DFT results

V diffusion along the Σ7 (21-30)[0001] symmetric tilt grain boundary in hcp Ru by PBEsol (remark: the same calculation in r2SCAN missed its lab check; may depend on the cell's width) => migration barrier of the V interstitial or interstitialcy (along [4-510]) 3.61 eV
monolayer of MoS2, then modified (added Cl: 8.6 per nm²), recoil ejection of MoCl5 from the surface, kick along the outward normal to the group MoCl5 as a whole, which has 1 Mo-S bond to the surface and whose Mo lies 1.66 Å below the highest atom, 1.40 nm² cell at 0 K, one trajectory after a recoil of 1.24 eV by r2SCAN molecular dynamics => force pulling the MoCl5 back (at 58.47 fs) 1.10 eV/Å, force pulling the MoCl5 back (at 139.15 fs) 0.63 eV/Å, force pulling the MoCl5 back (at 253.81 fs) 0.09 eV/Å, force pulling the MoCl5 back (at 385.46 fs) 0.08 eV/Å, force pulling the MoCl5 back (at 529.84 fs) -0.08 eV/Å, force pulling the MoCl5 back (at 665.73 fs) 0.03 eV/Å
a-HfO₂-coated a-InGa₃Zn₂O₈, Ga atom (bonded to 3 O at 1.80 to 1.95 Å and 1 N at 1.92 Å; bonded to the added N; 1.9 Å into the amorphous InGa3Zn2O8 from the interface) at an O vacancy with 2 N in place of 2 O beside it (charge +6; 0.5 Å into the amorphous InGa3Zn2O8 from the interface) in a stack by r2SCAN ΔSCF on HSE06 geometries (remark: atoms' shifts narrowly missed their lab check; one small model of the interface; includes a wider rearrangement of the stack; an unsure alignment; atoms move off their sites; the defect has rebonded away from its first site) => core-level Ga 2p binding-energy shift (relative to the same atom without the defect) 1.24 eV
Ni_i in amorphous La₂Si₂O₇, charge -1, mean over cells' lowest sites by r2SCAN (remark: a learned potential made the glass) => Bader charge of Ni 0.21 e, net spin moment 1 μB
amorphous mixed oxide of indium, gallium and zinc in the atomic proportions 1:4:1, O atom (bonded to 1 In, 1 Ga and 1 Zn; 3.82 Å from the defect) at interstitial H (charge +1; as a hydroxyl; nearest metals Ga at 2.4 Å, In at 2.7 Å, Ga at 3.0 Å, Zn at 3.1 Å and Ga at 3.4 Å) by r2SCAN (remark: such values missed their lab check; a learned potential made the glass) => quadrupole coupling C_Q of ¹⁷O 4.59 MHz, field-gradient asymmetry η 0.32
HfZrO4 [Pc], Ga on Hf's site next to Y on Hf's site, polar orthorhombic phase, Hf and Zr in alternate (001) planes, charge -1, spin 1/2, about C1 symmetry, nucleus: Ga with 6 O at 1.95 to 2.10 Å, part of the defect, 1.95 Å from the atom with the most spin by PBEsol on HSE06 geometries (remark: a lower, rearranged state exists; the sign means little, as η is near 1) => quadrupole coupling eQVzz/h of ⁶⁹Ga -14.4 MHz
amorphous mixed oxide of indium, gallium and zinc in the atomic proportions 3:1:1, O atom (bonded to 3 In and 1 Zn at 2.00 to 2.28 Å), defect-free, quenched sample 5 by LAK on r2SCAN geometries (remark: such values missed their lab check; a learned potential made the glass) => quadrupole coupling C_Q of ¹⁷O -1.29 MHz
Si-rich a-SiN:H with 13 at.% H (Si₅₂N₅₆H₁₆ model), one Ar atom, at one cell's lowest site, centred 2.57 Å from the nearest atom of the undisturbed glass, closest contact Ar to H 2.66 Å, at rest by r2SCAN+rVV10 (remark: the glass is a bond-switching model) => Bader charge of Ar -0.02 e, largest displacement of an atom of the glass 0.10 Å, strain energy of the glass 0.01 eV
chlorine-modified monoclinic HfO₂(1̄11) (formerly bare, O substituted by 2 Cl, 0.8 per nm²), recoil ejection of HfCl from the surface, kick along the outward normal to the group HfCl as a whole with ligands that it shared with its neighbours, which has 6 Hf-O and 1 Cl-Hf bonds to the surface and whose Hf lies 2.45 Å below the highest atom, 1.31 nm² cell at 0 K, one trajectory after a recoil of 19.76 eV, the departing fragment being the kicked atoms with any ligands that hung on them, less any that have broken away by r2SCAN molecular dynamics => kinetic energy of the departing fragment along the normal (at 115.48 fs) 5.99 eV, kinetic energy of the departing fragment along the normal (at 136.21 fs) 4.60 eV, kinetic energy of the departing fragment along the normal (at 161.86 fs) 3.48 eV, kinetic energy of the departing fragment along the normal (at 194.52 fs) 2.75 eV, kinetic energy of the departing fragment along the normal (at 226.91 fs) 2.96 eV, kinetic energy of the departing fragment along the normal (at 256.91 fs) 3.14 eV
monoclinic zirconium(IV) oxide [P2₁/c], C_O-Ca_Zr complex, charge -1, spin 1/2, on the O site with 3 Zr at a mean 2.09 Å, about C1 symmetry, nucleus: Zr with 6 O at 2.05 to 2.31 Å and 1 C at 2.25 Å, 2.25 Å from the atom with the most spin by r2SCAN on HSE06 geometries (remark: the sign means little, as η is near 1) => quadrupole coupling eQVzz/h of ⁹¹Zr -26.2 MHz
one water molecule incorporated either molecularly or dissociatively (two OH) in amorphous InGaO of composition In:Ga = 3:1 by HSE06 (relaxed in HSE06) (remark: a learned potential made the glass; not checked against measurements, and a related check on crystals missed) => standard deviation over sites beside voids of the energy as two hydroxyls less that as the whole molecule 0.40 eV
gallium mononitride (GaN), F_N-In_Ga complex, charge +1, spin 1/2, about Cs symmetry, nucleus: Ga with 4 N at 1.93 to 1.97 Å, 5.52 Å from the atom with the most spin, mean of 2 alike by DD-PBE0 on HSE06 geometries (remark: this charge is never the stable one; the isotropic part lacks core polarization) => isotropic ⁶⁹Ga hyperfine coupling a 22.2 MHz, axial ⁶⁹Ga hyperfine coupling b (A∥ = a + 2b) 1.14 MHz